Simulation summary

Formula, Symmetry, Case, Method, Remark, Result
molybdenum monophosphide (MoP), "P-6m2, No. 187", "free-standing 1.75 nm thick (0001) film, 11 atomic layers, Mo-terminated on both sides, ordered F adlayer of 5.5 atoms/nm² on the top surface", r²SCAN, this method missed its lab check on elements' work functions, work function (mean of the top and bottom faces) 4.43 eV
the reaction Ir(CF3C(O)CC(CF3)O)(CO)2* → Ir(CO)2* + CF3C(O)CC(CF3)O* on Ir(111), -, -, RPBE//rev-vdW-DF2, "the barrier may be far too high, as the path may not begin at the reactant's lowest pose", activation barrier from the adsorbed reactant 0.36 eV
clean (110) facet of W, -, "reaction [C5H7O2]* + AlMe2(OiPr) → Me* + [C5H7O2]AlMe(OiPr)* (AlMe2(OiPr) = isopropoxodimethylaluminium) at a full inhibitor layer of acetylacetone (enol) (bound by Hacac → C5H7O2* + ½ H2; 2.7 per nm²), in-plane cell area 1.48 nm²", r²SCAN+rVV10, not checked against measurements, reaction energy (from the separated reactants to the adsorbed products) -0.69 eV
Si DB with three O nearest neighbours near the Si(001)/SiO2 interface (model #4), -, "in the amorphous SiO2, 3.3 Å away from interface 1", HSE, one site in one model, "net spin moment (charge state -1) 0.00 μB; length of the Si atom's shortest bond, to O (charge state -1) 1.714 Å; intrinsic atomic orbital (IAO) charge of the Si atom (charge state -1) 0.91 e; largest Hirshfeld spin of one atom, on Si (charge state -1) -0.13 μB"
gaseous TiMeF3, -, name: trifluoro(methyl)titanium, ωB97X-D3(BJ), -, Hirshfeld charge on the Ti atom 0.74 e; Hirshfeld charge on the methyl ligand -0.06 e; Hirshfeld charge on each F atom -0.23 e
the gas-phase reaction BiH2(NHMe) → BiH + MeNH2, -, -, CCSD(T)//PBE0-D3(BJ), not checked against measurements; spin-orbit coupling is treated only roughly, reaction enthalpy at 298 K -20.7 kJ/mol
bixbyite In2O3, Ia-3, "interstitial Cl, in the lowest form on its migration path", r²SCAN, not checked against measurements, "lowest principal value of the elastic dipole (positive if it expands the crystal) (charge -1, Fermi level at the valence band top) 13.3 eV; middle principal value of the elastic dipole (positive if it expands the crystal) (charge -1, Fermi level at the valence band top) 29.2 eV; highest principal value of the elastic dipole (positive if it expands the crystal) (charge -1, Fermi level at the valence band top) 29.2 eV"
gaseous SnCl2(PMe3), -, name: dichloro(trimethylphosphine)tin, ωB97M-V without VV10//ωB97X-D3(BJ), -, dipole moment 6.62 D
cyclo[C(CHCH)CCHCHCHCH](ads) + O(ads) → cyclo[C(CCH)CCHCHCHCH](ads) + OH(ads) on Ru(10-15), -, -, rev-vdW-DF2, this method missed its lab check, activation barrier from the separately adsorbed reactants 1.37 eV
InGaZnO4 (space group R3m) with 6.25% Ta substitution on the In sublattice (7.7×10²⁰ cm⁻³), -, "layered Ga/Zn ordering, periodically repeated neutral impurities, r2SCAN lattice of the pure host crystal, spin-orbit coupling not included", TASK on r²SCAN geometries, not checked against measurements; the Fermi level is uncertain, Fermi level above the conduction band edge 1.274 eV
alpha-aluminum(III) oxide, -, "F_O-N_O associate, charge 0, atom: F with 4 Al at 1.87 to 2.26 Å, part of the defect", HSE06 ΔSCF on r²SCAN geometries, "such values missed their lab check, which had only other elements", core-level F 1s binding-energy shift (relative to F on O's site at charge +1) -0.66 eV
gas-phase dissociation Ta(NtBu)(NEt2) → Ta(NEt2) + NtBu, -, -, B2GP-PLYP-D3(BJ)//ωB97X-D3(BJ), not checked against measurements; spin-contaminated, bond dissociation energy at 0 K 6.34 eV
gas-phase reaction SiH3(NSi2H6) + NH3 → SiH3(NH2) + disilazane, -, NSi2H6: disilylamido, PBE0-D3(BJ), -, magnitude of the transition state's imaginary frequency 593 cm-1; N-H distance in the transition state (breaking bond) 1.131 Å; Si-N distance in the transition state (breaking bond) 2.336 Å; N-H distance in the transition state (forming bond) 1.498 Å; Si-N distance in the transition state (forming bond) 1.865 Å
bare TiN(100), -, "reaction Ru(tmm)(CO)3 → Ru(tmm)(CO)2* + CO* (Ru(tmm)(CO)3 = tricarbonyl(trimethylenemethane)ruthenium) at a full inhibitor layer of butanal (bound by butanal → C4H7O* + ½ H2; 5.6 per nm²), less one molecule per cell,, 1.78 nm² cell, gas at 10 Pa", transition-state theory on optB88-vdW//r²SCAN+rVV10, not checked against measurements; with estimated vibrations, log10 of the rate constant of the reaction from the adsorbed state in s⁻¹ (250 °C) -11.7
the gas-phase dissociation Ti(OiPr)3 → Ti(OiPr)2 + OiPr, -, -, PBE0-D3(BJ)//ωB97X-D3(BJ), not checked against measurements, bond dissociation energy at 0 K 4.56 eV
gaseous InH(NMe3), -, name: hydrido(trimethylamine)indium, PBE0-D3(BJ)//ωB97X-D3(BJ), not checked against measurements, vertical ionization energy 6.80 eV; adiabatic ionization energy 6.61 eV